Calculated properties

| compound | theory | nearest Mo neighbor distance in the transition-state geometry of the most favorable hop [Å] | height above the topmost atom of the clean surface at the saddle point of the lowest-barrier hop [Å] | q_Bader at the saddle point of the easiest hop [e] | size of the adatom's Hirshfeld spin moment at the activated state of the easiest hop [Bohr magnetons] |
|---|---|---|---|---|---|
| a single Ge adatom on Mo(100) | DFT (PBEsol) | 2.48 | 1.82 | -0.29 | 0.00 |